DFT results

revPBE gives Na2CdGe2Se6 (Cc) (remark: it relaxed far from the starting structure) an E_form of -0.60 eV/atom.